Relaxed structures from a DFT study of the P vacancy at the P core of the perfect 60° dislocation in InP (F-43m)

They can include metastable forms and reference structures, such as a clean host or a free molecule. Learned potentials proposed many of the starting structures, and made any amorphous part.

The defect in the dipole's cell (In288P287, charge +3), relaxed in r2SCAN:
575
Lattice="19.6787 -20.5315 -0.9592 23.5939 20.5315 0.4259 0 0 16.707" pbc="T T T"
P 25.75 -0.465 -0.319
In 19.054 -2.971 -0.064
P 16.7 -3.884 0.022
P 23.934 -3.841 -0.041
In 26.348 -2.982 -0.037
P 21.716 -7.253 0.131
In 24.123 -6.402 0.105
P 31.575 -3.563 0.104
P 21.522 -17.534 0.2
In 23.971 -16.661 0.193
P 24.137 -14.095 0.225
P 26.643 -10.673 0.208
In 21.781 -9.815 0.202
In 29.073 -9.794 0.243
P 29.09 -7.184 0.156
In 16.909 -6.44 0.194
In 31.518 -6.217 0.207
In 16.805 -16.694 0.259
P 16.955 -14.141 0.325
In 26.578 -13.258 0.252
In 19.342 -13.243 0.254
P 19.383 -10.683 0.255
P 14.539 -7.31 0.342
In 12.087 -3.544 0.325
In 14.615 -9.858 0.36
In 34.206 -2.887 0.41
P 12.232 -10.694 0.516
In 9.793 -6.58 0.636
P 42.184 -0.469 0.57
In 37.472 0.436 0.607
P 7.396 -7.308 0.746
P 34.999 -0.409 0.688
P 9.724 -4.045 0.78
P 37.999 2.957 0.762
In 5.405 -2.918 0.879
In 33.443 4.072 0.936
In 35.849 7.312 0.877
In 8.788 0.303 0.989
P 33.435 6.581 0.993
P 6.209 -0.453 1.074
In 1.372 0.459 1.084
P 31.087 3.186 1.069
In 31.011 10.696 1.093
P 9.223 2.869 1.204
In 28.656 7.359 1.172
P 28.617 9.888 1.199
P 11.769 6.281 1.3
P 26.306 6.428 1.307
P 14.208 9.837 1.278
P 21.487 9.817 1.347
In 16.647 10.683 1.34
In 23.887 10.698 1.304
P 16.729 13.263 1.334
P 23.964 13.255 1.336
In 26.357 14.161 1.278
In 11.746 3.666 1.393
In 26.442 3.883 1.366
P 19.11 6.395 1.405
In 14.187 7.232 1.361
In 21.521 7.258 1.381
In 19.178 14.098 1.367
P 19.416 16.66 1.43
P 26.591 16.712 1.367
In 21.877 17.547 1.428
P 16.848 2.963 1.498
P 24.097 2.963 1.486
In 19.27 3.838 1.504
P 14.883 -0.545 1.644
P 22.132 -0.458 1.749
P 29.313 -0.415 1.729
In 17.283 0.428 1.68
In 24.51 0.432 1.73
P 20.269 -3.844 2.045
In 22.66 -2.982 2.015
In 31.421 0.86 2.024
P 27.679 -3.797 2.086
In 15.534 -3.046 2.107
In 30.122 -2.888 2.131
P 25.376 -7.239 2.203
In 20.49 -6.4 2.206
In 27.798 -6.373 2.226
P 17.939 -17.579 2.334
In 20.35 -16.658 2.287
P 20.522 -14.1 2.335
In 22.933 -13.227 2.306
P 22.992 -10.663 2.29
P 30.275 -10.719 2.345
In 18.19 -9.829 2.343
In 25.412 -9.812 2.283
P 18.107 -7.273 2.285
P 32.73 -7.157 2.318
In 15.803 -13.251 2.413
P 15.809 -10.707 2.431
In 13.376 -6.571 2.483
In 35.204 -6.383 2.459
P 13.259 -4.024 2.466
P 35.394 -3.806 2.504
In 11.033 -9.906 2.623
In 37.913 -2.99 2.558
P 10.999 -7.383 2.692
P 38.574 -0.485 2.684
In 41.027 0.424 2.651
In 34.051 0.687 2.817
In 6.276 -6.432 2.864
In 36.945 3.923 2.86
P 37.006 6.453 2.947
P 6.383 -3.891 2.975
In 8.763 -3.113 2.975
P 34.553 3.17 3.001
In 32.25 7.375 3.097
P 2.538 -0.43 3.16
In 5.033 0.449 3.161
P 5.486 2.99 3.24
In 29.911 4.048 3.17
P 29.861 6.559 3.246
P 32.208 9.893 3.164
P 9.588 -0.689 3.298
In 7.984 3.771 3.282
P 8.105 6.36 3.3
In 27.44 10.728 3.301
In 10.554 7.2 3.378
In 25.109 7.283 3.399
P 17.864 9.821 3.433
P 25.064 9.833 3.387
In 20.287 10.676 3.436
In 13.002 10.755 3.352
P 27.48 13.269 3.361
In 22.79 14.118 3.431
P 13.139 2.877 3.476
P 27.638 3.014 3.458
P 15.453 6.389 3.46
P 22.728 6.398 3.472
In 17.881 7.252 3.485
P 20.372 13.239 3.451
P 23.039 16.674 3.503
In 25.464 17.595 3.465
P 20.504 2.971 3.611
In 15.562 3.817 3.559
In 22.892 3.846 3.563
In 13.582 0.332 3.657
P 18.506 -0.452 3.817
P 25.746 -0.467 3.85
In 20.901 0.433 3.81
In 28.069 0.503 3.777
P 23.928 -3.842 4.125
In 19.064 -2.971 4.121
In 26.344 -2.983 4.135
P 16.715 -3.875 4.225
P 21.711 -7.253 4.299
P 29.091 -7.183 4.331
In 24.119 -6.403 4.277
P 31.577 -3.562 4.28
P 21.513 -17.531 4.367
In 16.806 -16.695 4.428
In 23.958 -16.644 4.356
P 24.131 -14.082 4.393
In 19.341 -13.246 4.428
In 26.572 -13.248 4.407
P 19.379 -10.686 4.425
P 26.641 -10.665 4.377
In 21.778 -9.816 4.374
In 29.073 -9.792 4.415
In 16.92 -6.429 4.378
In 31.519 -6.216 4.383
P 16.951 -14.14 4.489
In 14.633 -9.913 4.543
P 14.583 -7.381 4.54
P 11.461 -0.705 4.472
In 12.054 -3.154 4.558
In 34.209 -2.886 4.586
P 12.236 -10.715 4.689
P 42.156 -0.469 4.73
In 9.808 -6.629 4.813
In 37.48 0.436 4.781
P 7.4 -7.337 4.927
P 35.005 -0.409 4.863
P 37.998 2.959 4.934
P 9.794 -4.132 4.997
In 5.36 -2.936 5.091
In 33.442 4.063 5.112
In 35.849 7.294 5.052
In 1.329 0.467 5.221
P 31.085 3.178 5.244
P 33.432 6.57 5.168
P 6.095 -0.454 5.316
In 28.652 7.347 5.349
In 31.004 10.674 5.272
In 8.613 0.408 5.385
P 9.219 2.909 5.413
P 28.609 9.874 5.377
In 11.782 3.63 5.532
In 26.441 3.879 5.542
P 11.771 6.263 5.481
P 26.302 6.422 5.484
In 14.185 7.229 5.53
P 14.206 9.835 5.456
P 21.482 9.815 5.524
In 16.646 10.683 5.515
In 23.88 10.693 5.482
P 23.949 13.25 5.516
P 16.726 13.263 5.51
In 19.174 14.097 5.54
In 26.339 14.15 5.462
P 19.109 6.394 5.582
In 21.518 7.257 5.559
P 19.406 16.659 5.6
P 26.553 16.701 5.556
In 21.863 17.545 5.587
P 16.846 2.963 5.674
P 24.097 2.961 5.662
In 19.264 3.836 5.683
P 14.881 -0.535 5.843
P 22.149 -0.459 5.925
P 29.309 -0.419 5.904
In 17.255 0.422 5.882
In 24.521 0.432 5.906
P 20.288 -3.849 6.223
In 22.673 -2.984 6.192
In 31.42 0.851 6.196
P 27.675 -3.799 6.26
In 15.532 -3.008 6.307
In 30.119 -2.89 6.306
P 25.372 -7.239 6.378
In 20.499 -6.404 6.384
In 27.796 -6.375 6.401
P 17.935 -17.575 6.511
In 20.348 -16.663 6.463
P 20.519 -14.103 6.512
In 22.931 -13.227 6.483
P 22.988 -10.662 6.465
P 30.274 -10.712 6.519
In 18.195 -9.836 6.519
In 25.409 -9.813 6.458
P 18.119 -7.281 6.462
P 32.731 -7.154 6.495
In 15.81 -13.277 6.594
P 15.824 -10.74 6.617
In 13.374 -6.603 6.63
In 35.205 -6.381 6.636
P 13.282 -4.078 6.55
P 35.397 -3.804 6.681
In 37.917 -2.989 6.736
In 11.039 -9.945 6.802
In 41.033 0.425 6.832
P 11.006 -7.43 6.871
P 38.578 -0.484 6.862
In 6.272 -6.455 7.034
In 34.051 0.682 6.993
In 36.945 3.915 7.038
In 8.778 -3.197 7.136
P 37.007 6.444 7.126
P 6.379 -3.912 7.161
P 34.551 3.165 7.178
P 2.41 -0.424 7.327
In 4.838 0.502 7.31
In 29.91 4.037 7.346
In 32.247 7.358 7.274
P 32.207 9.873 7.34
P 5.456 3.013 7.408
P 29.857 6.547 7.423
In 7.95 3.84 7.461
P 8.09 6.408 7.471
In 10.551 7.21 7.541
In 27.435 10.72 7.478
In 13.002 10.759 7.528
P 27.472 13.261 7.538
P 27.635 3.008 7.636
P 15.441 6.377 7.636
P 22.728 6.397 7.649
In 25.108 7.28 7.576
P 17.855 9.813 7.609
P 25.059 9.829 7.564
In 20.278 10.669 7.613
P 20.356 13.232 7.628
In 22.77 14.11 7.609
In 25.4 17.59 7.635
P 9.565 -0.767 7.666
P 13.113 2.848 7.675
In 15.556 3.804 7.733
In 22.895 3.847 7.74
In 17.872 7.243 7.66
P 22.992 16.667 7.677
P 20.509 2.971 7.787
In 13.676 0.344 7.906
P 18.547 -0.454 7.984
P 25.747 -0.469 8.03
In 20.927 0.436 7.986
In 28.069 0.498 7.956
P 23.931 -3.844 8.308
In 19.088 -2.972 8.297
In 26.346 -2.985 8.314
P 16.746 -3.889 8.387
In 23.95 -16.643 8.544
P 21.713 -7.255 8.481
P 29.09 -7.182 8.508
In 24.121 -6.405 8.456
P 31.576 -3.562 8.456
P 21.506 -17.53 8.551
In 16.807 -16.697 8.613
P 24.128 -14.08 8.575
In 19.342 -13.248 8.608
In 26.566 -13.238 8.597
P 19.379 -10.688 8.608
P 26.638 -10.658 8.558
In 21.778 -9.818 8.555
In 29.072 -9.792 8.592
In 16.925 -6.442 8.552
In 31.518 -6.216 8.56
P 16.952 -14.142 8.68
In 14.638 -9.932 8.716
P 14.591 -7.404 8.694
In 12.122 -3.44 8.675
P 11.524 -0.929 8.722
In 34.209 -2.887 8.763
P 12.24 -10.726 8.877
P 42.145 -0.469 8.924
In 9.802 -6.698 8.987
P 35.006 -0.41 9.041
In 37.481 0.434 8.96
P 7.387 -7.364 9.1
P 37.999 2.957 9.115
P 9.797 -4.204 9.169
In 5.292 -2.937 9.229
In 35.85 7.285 9.234
In 33.442 4.059 9.291
P 33.432 6.566 9.348
P 5.888 -0.42 9.421
In 1.315 0.47 9.441
P 31.085 3.177 9.424
In 30.997 10.649 9.445
In 8.293 0.473 9.493
In 28.648 7.336 9.525
P 9.149 2.915 9.559
P 14.202 9.832 9.632
P 28.601 9.861 9.553
In 26.325 14.146 9.634
In 11.726 3.651 9.697
In 26.44 3.873 9.719
P 11.754 6.273 9.652
P 26.298 6.416 9.661
In 14.178 7.225 9.703
In 21.518 7.256 9.735
P 21.478 9.814 9.701
In 16.642 10.679 9.692
In 23.876 10.69 9.659
P 23.937 13.246 9.691
P 16.723 13.26 9.688
In 19.171 14.095 9.721
P 26.5 16.7 9.718
P 16.852 2.967 9.849
P 24.095 2.957 9.84
P 19.109 6.397 9.758
P 19.402 16.657 9.784
In 21.858 17.545 9.782
In 19.27 3.841 9.856
P 14.968 -0.534 10.021
In 17.325 0.437 10.041
P 22.149 -0.462 10.112
P 29.311 -0.419 10.083
In 24.521 0.428 10.089
P 20.288 -3.85 10.41
P 27.677 -3.799 10.438
In 22.675 -2.986 10.375
In 31.422 0.851 10.376
In 15.583 -3.021 10.461
In 30.121 -2.89 10.484
P 22.99 -10.663 10.646
In 25.409 -9.811 10.64
P 18.116 -7.279 10.646
P 25.374 -7.238 10.558
In 20.499 -6.406 10.565
In 27.797 -6.374 10.579
P 17.937 -17.578 10.694
In 20.349 -16.661 10.651
P 20.52 -14.103 10.692
In 22.932 -13.228 10.667
P 30.273 -10.714 10.698
In 18.192 -9.835 10.702
P 32.729 -7.156 10.673
P 13.374 -4.163 10.713
In 15.807 -13.262 10.781
P 15.814 -10.72 10.815
In 13.408 -6.679 10.81
In 35.203 -6.383 10.815
P 35.394 -3.806 10.861
In 37.914 -2.991 10.919
In 11.038 -9.947 10.988
P 38.573 -0.485 11.045
In 41.026 0.424 11.025
P 11.018 -7.431 11.058
P 11.405 -0.896 11.062
In 6.25 -6.473 11.196
In 8.641 -3.19 11.201
In 34.053 0.683 11.172
In 36.946 3.916 11.219
P 6.277 -3.933 11.302
P 37.008 6.446 11.311
P 34.553 3.166 11.358
P 9.295 -0.704 11.506
P 2.44 -0.424 11.534
In 29.91 4.041 11.525
In 32.248 7.36 11.454
P 32.207 9.876 11.52
In 4.884 0.493 11.57
P 5.453 3.012 11.596
In 7.944 3.824 11.647
P 29.858 6.55 11.602
P 8.088 6.398 11.655
In 10.544 7.207 11.725
P 25.054 9.823 11.741
In 27.429 10.711 11.653
In 13.001 10.756 11.705
P 27.454 13.25 11.71
P 13.098 2.922 11.841
P 27.636 3.01 11.814
P 15.443 6.386 11.81
P 22.724 6.393 11.827
In 17.876 7.248 11.836
In 25.105 7.275 11.754
P 17.857 9.816 11.787
In 20.281 10.671 11.792
P 20.361 13.234 11.807
In 22.776 14.113 11.791
In 25.421 17.592 11.837
In 13.572 0.422 11.919
In 15.566 3.818 11.907
In 22.892 3.843 11.917
P 23.007 16.669 11.864
P 20.504 2.968 11.964
In 28.072 0.501 12.134
P 18.537 -0.46 12.17
P 25.75 -0.469 12.21
In 20.923 0.434 12.174
P 23.934 -3.845 12.488
In 19.084 -2.978 12.485
In 26.349 -2.985 12.493
In 24.123 -6.406 12.636
P 16.731 -3.877 12.585
P 31.576 -3.562 12.634
In 11.986 -3.215 12.556
P 21.512 -17.531 12.735
In 23.958 -16.647 12.738
P 26.639 -10.662 12.738
In 21.781 -9.819 12.734
P 21.715 -7.256 12.661
P 29.09 -7.181 12.685
In 16.925 -6.432 12.734
In 31.518 -6.216 12.737
In 16.807 -16.695 12.792
P 24.131 -14.084 12.758
In 19.343 -13.248 12.787
In 26.569 -13.244 12.781
P 19.382 -10.688 12.785
In 29.072 -9.79 12.77
P 16.953 -14.14 12.859
In 14.633 -9.903 12.923
P 14.581 -7.365 12.926
In 34.208 -2.886 12.942
P 12.24 -10.713 13.065
In 9.825 -6.575 13.137
P 42.156 -0.469 13.109
In 37.479 0.434 13.142
P 35.004 -0.41 13.221
P 7.42 -7.306 13.265
P 9.758 -4.047 13.264
P 37.999 2.957 13.294
In 5.355 -2.918 13.439
In 35.851 7.295 13.416
In 33.443 4.065 13.469
P 33.434 6.573 13.528
P 6.122 -0.438 13.593
In 1.329 0.467 13.638
P 31.085 3.184 13.602
In 31.015 10.697 13.621
P 9.187 2.903 13.73
In 28.658 7.358 13.703
P 28.621 9.887 13.728
In 8.662 0.365 13.8
P 11.761 6.277 13.838
P 26.308 6.428 13.838
P 14.204 9.833 13.81
In 23.88 10.692 13.838
In 26.341 14.154 13.816
In 11.72 3.658 13.89
In 26.444 3.883 13.897
P 19.104 6.387 13.934
In 14.182 7.228 13.882
In 21.515 7.252 13.913
P 21.48 9.812 13.879
In 16.644 10.68 13.87
P 23.951 13.25 13.87
P 16.726 13.26 13.866
In 19.174 14.096 13.9
P 26.552 16.707 13.908
P 16.834 2.957 14.025
P 24.1 2.963 14.016
In 19.263 3.829 14.035
P 19.407 16.657 13.963
In 21.865 17.545 13.965
P 14.797 -0.547 14.091
In 17.233 0.416 14.182
P 22.154 -0.46 14.289
P 29.311 -0.417 14.262
In 24.525 0.434 14.266
P 20.29 -3.85 14.59
P 27.678 -3.799 14.617
In 15.501 -3.029 14.633
In 22.677 -2.985 14.553
In 31.418 0.857 14.555
P 25.375 -7.241 14.737
In 20.501 -6.405 14.744
In 30.121 -2.889 14.661
In 20.35 -16.66 14.829
In 22.935 -13.229 14.848
P 22.992 -10.664 14.825
In 25.412 -9.815 14.82
P 18.119 -7.278 14.822
P 32.731 -7.154 14.849
In 27.798 -6.375 14.757
P 13.155 -3.899 14.797
P 17.938 -17.577 14.871
P 20.523 -14.102 14.871
P 30.274 -10.709 14.874
In 18.197 -9.833 14.877
In 15.807 -13.261 14.957
P 15.821 -10.72 14.995
In 13.343 -6.484 14.965
In 35.205 -6.381 14.992
P 35.397 -3.804 15.038
In 37.917 -2.99 15.097
In 11.037 -9.885 15.155
P 10.99 -7.355 15.226
P 38.577 -0.484 15.224
In 41.032 0.424 15.205
In 34.048 0.686 15.348
In 6.303 -6.398 15.37
In 8.828 -2.958 15.396
In 36.945 3.919 15.395
P 6.46 -3.856 15.479
P 34.553 3.168 15.535
P 37.009 6.448 15.488
In 32.253 7.384 15.629
P 9.979 -0.704 15.678
P 2.517 -0.428 15.697
In 5.002 0.454 15.713
In 29.912 4.053 15.702
P 32.214 9.903 15.695
P 5.487 2.995 15.771
In 7.983 3.809 15.831
P 8.098 6.387 15.831
P 29.865 6.564 15.778
In 27.45 10.742 15.828
In 10.548 7.215 15.906
In 25.113 7.288 15.93
P 25.073 9.84 15.916
In 13.002 10.759 15.883
P 27.505 13.286 15.884
P 13.076 2.842 16.032
P 27.64 3.016 15.991
P 15.434 6.37 15.99
P 22.731 6.399 16.002
In 17.873 7.236 16.015
P 17.856 9.808 15.963
In 20.28 10.668 15.968
P 20.366 13.232 15.983
In 22.783 14.114 15.967
P 23.026 16.671 16.04
In 25.445 17.596 16.011
P 20.506 2.969 16.139
In 15.556 3.802 16.093
In 22.894 3.846 16.092
In 13.845 0.424 16.203
P 18.496 -0.455 16.316
In 20.897 0.431 16.331
In 28.072 0.506 16.312
